Formula & Space group & Method & Result \\
\hline
CuC$_5$NH$_3$I$_4$ & P-1 & r²SCAN+rVV10 & density of states effective mass for electrons 2.9 m_0; effective DOS N$_c$ (T = 300 K) 1.3e+20 cm⁻³; energy of the next conduction band above the lowest one 0.58 eV; effective hole mass 1.7 m_0; hole density-of-states effective mass 3.1 m_0; effective density of states in the valence band at room temperature 1.4e+20 cm⁻³ \\
F$_8$Li$_2$NbSr & I-4 & r²SCAN & density of states effective mass for electrons 7.2 m_0; effective DOS N$_c$ (T = 300 K) 4.8e+20 cm⁻³; energy offset of the next same-spin conduction band 0.80 eV; energy offset to the CBM of the other spin channel 0.59 eV; hole density-of-states effective mass 25 m_0; effective density of states in the valence band at room temperature 3.1e+21 cm⁻³ \\